{"formula": "gas-phase dissociative electron attachment e⁻ + WF6(thf) → WF5(thf)⁻ + F", "case": "thf: tetrahydrofuran", "xc": "B2GP-PLYP-D3(BJ)//ωB97X-D3(BJ)", "remark": "not checked against measurements", "thermochemical threshold energy at 0 K [eV]": 2.23}
{"formula": "the gas-phase dissociative ionization e⁻ + TeMe(NHtBu) → Te(NHtBu)⁺ + CH3 + 2 e⁻", "xc": "B2GP-PLYP-D3(BJ)//ωB97X-D3(BJ)", "remark": "not checked against measurements; a ground state's spin is unsure", "thermochemical threshold energy at 0 K [eV]": 9.49}
{"formula": "gas-phase dissociative ionization e⁻ + InH2(NMe2) → InH2 + NMe2⁺ (rearranged) + 2 e⁻", "xc": "B2GP-PLYP-D3(BJ)//ωB97X-D3(BJ)", "remark": "not checked against measurements", "thermochemical threshold energy at 0 K [eV]": 8.51}
{"formula": "gas-phase dissociative ionization e⁻ + CrCpF → CrF + Cp⁺ + 2 e⁻", "xc": "B2GP-PLYP-D3(BJ)//ωB97X-D3(BJ)", "remark": "not checked against measurements", "thermochemical threshold energy at 0 K [eV]": 11.47}
{"formula": "gas-phase dissociative electron attachment e⁻ + Si(OMe)3(dmp) → Si(OMe)3 + dmp⁻", "case": "dmp: 3-dimethylaminopropyl", "xc": "ωB97M-V//ωB97X-D3(BJ)", "remark": "not checked against measurements", "thermochemical threshold energy at 0 K [eV]": 4.10}
{"formula": "the gas-phase ion-pair formation e⁻ + Si(iBu)Cl3 → Si(iBu)Cl2⁺ + Cl⁻ + e⁻", "xc": "CCSD(T)//ωB97X-D3(BJ)", "remark": "not checked against measurements", "thermochemical threshold energy at 0 K [eV]": 8.20}
{"formula": "gas-phase ion-pair formation e⁻ + Se(NMe2)2 → Se(NMe2)⁻ + NMe2⁺ (rearranged) + e⁻", "xc": "B2GP-PLYP-D3(BJ)//ωB97X-D3(BJ)", "remark": "not checked against measurements", "thermochemical threshold energy at 0 K [eV]": 6.15}
{"formula": "the gas-phase dissociative ionization e⁻ + Cu(MeCp)2 → Cu(MeCp) + MeCp⁺ + 2 e⁻", "xc": "PBE0-D3(BJ)//ωB97X-D3(BJ)", "remark": "not checked against measurements; a ground state's spin is unsure", "thermochemical threshold energy at 0 K [eV]": 10.11}
{"formula": "gas-phase dissociative ionization e⁻ + SbH(tBu)2 → Sb(tBu)2⁺ + H + 2 e⁻", "xc": "PBE0-D3(BJ)//ωB97X-D3(BJ)", "remark": "not checked against measurements", "thermochemical threshold energy at 0 K [eV]": 9.66}
{"formula": "gas-phase dissociative electron attachment e⁻ + SiMe3(NHtBu) → SiMe3⁻ + NHtBu", "xc": "CCSD(T)//ωB97X-D3(BJ)", "remark": "not checked against measurements", "thermochemical threshold energy at 0 K [eV]": 3.49}
{"formula": "gas-phase ion-pair formation e⁻ + Y(NH2)(NMe2)2 → Y(NMe2)2⁺ + NH2⁻ + e⁻", "xc": "B2GP-PLYP-D3(BJ)//ωB97X-D3(BJ)", "remark": "not checked against measurements", "thermochemical threshold energy at 0 K [eV]": 8.64}
{"formula": "gas-phase ion-pair formation e⁻ + VCl3(NHtBu) → VCl2(NHtBu)⁺ + Cl⁻ + e⁻", "xc": "PBE0-D3(BJ)//ωB97X-D3(BJ)", "remark": "not checked against measurements", "thermochemical threshold energy at 0 K [eV]": 7.67}
{"formula": "gas-phase dissociative electron attachment e⁻ + CrO2(OEt)2 → CrO2(OEt)⁻ + OEt", "xc": "r2SCAN-D4//ωB97X-D3(BJ)", "remark": "not checked against measurements; the double hybrid and the other functionals disagree; a structure keeps a stray imaginary mode", "thermochemical threshold energy at 0 K [eV]": 1.17}
{"formula": "gas-phase ion-pair formation e⁻ + As(NH2)(OtBu)2 → As(NH2)(OtBu)⁺ + OtBu⁻ + e⁻", "xc": "ωB97M-V//ωB97X-D3(BJ)", "remark": "not checked against measurements", "thermochemical threshold energy at 0 K [eV]": 7.79}
{"formula": "gas-phase dissociative ionization e⁻ + TiCl3(dmp) → TiCl2(dmp)⁺ + Cl + 2 e⁻", "case": "dmp: 3-dimethylaminopropyl", "xc": "r2SCAN-D4//ωB97X-D3(BJ)", "remark": "not checked against measurements", "thermochemical threshold energy at 0 K [eV]": 10.14}
{"formula": "gas-phase dissociative ionization e⁻ + Mg(OH)(Me-amd) → Mg(Me-amd) + OH⁺ + 2 e⁻", "case": "Me-amd: N,N'-dimethylacetamidinato", "xc": "r2SCAN-D4//ωB97X-D3(BJ)", "remark": "not checked against measurements", "thermochemical threshold energy at 0 K [eV]": 17.71}
{"formula": "gas-phase dissociative ionization e⁻ + Hf(CF3)(NMe2)3 → Hf(NMe2)3⁺ + CF3 + 2 e⁻", "xc": "ωB97M-V//ωB97X-D3(BJ)", "remark": "not checked against measurements", "thermochemical threshold energy at 0 K [eV]": 9.14}
{"formula": "gas-phase ion-pair formation e⁻ + AlCl2(NMe2) → AlCl2⁻ + NMe2⁺ (rearranged) + e⁻", "xc": "B2GP-PLYP-D3(BJ)//ωB97X-D3(BJ)", "remark": "not checked against measurements", "thermochemical threshold energy at 0 K [eV]": 7.50}
{"formula": "gas-phase dissociative ionization e⁻ + CrO2(OEt)2 → CrO2(OEt)⁺ + OEt + 2 e⁻", "xc": "r2SCAN-D4//ωB97X-D3(BJ)", "remark": "not checked against measurements; a structure keeps a stray imaginary mode", "thermochemical threshold energy at 0 K [eV]": 12.63}
{"formula": "gas-phase dissociative electron attachment e⁻ + NbF4(NHtBu) → NbF4⁻ + NHtBu", "xc": "PBE0-D3(BJ)//ωB97X-D3(BJ)", "remark": "not checked against measurements", "thermochemical threshold energy at 0 K [eV]": 1.86}
{"formula": "the gas-phase dissociative electron attachment e⁻ + TaCl4(Me-amd) → TaCl4 + Me-amd⁻", "case": "Me-amd: N,N'-dimethylacetamidinato", "xc": "PBE0-D3(BJ)//ωB97X-D3(BJ)", "remark": "not checked against measurements", "thermochemical threshold energy at 0 K [eV]": 2.42}
{"formula": "gas-phase dissociative electron attachment e⁻ + Ru(MeCp)H → Ru(MeCp)⁻ + H", "xc": "CCSD(T)//ωB97X-D3(BJ)", "remark": "not checked against measurements; some of this molecule's thresholds have a large triples correction; a ground state's spin is unsure", "thermochemical threshold energy at 0 K [eV]": 2.70}
{"formula": "gas-phase ion-pair formation e⁻ + GeH3(NMe2) → GeH3⁻ + NMe2⁺ (rearranged) + e⁻", "xc": "ωB97M-V//ωB97X-D3(BJ)", "remark": "not checked against measurements", "thermochemical threshold energy at 0 K [eV]": 7.10}
{"formula": "gas-phase dissociative electron attachment e⁻ + Nb(O)HEt2 → NbHEt2⁻ (rearranged) + O", "xc": "ωB97M-V//ωB97X-D3(BJ)", "remark": "not checked against measurements", "thermochemical threshold energy at 0 K [eV]": 7.16}